* WTe3Se8 in R-3m, at 4 GPa: HSE06 calculated band gap 0.00 eV
* V9Ti2Re in Cmmm, +3% biaxial strain in the (010) plane: HSE06 calculated band gap 0.00 eV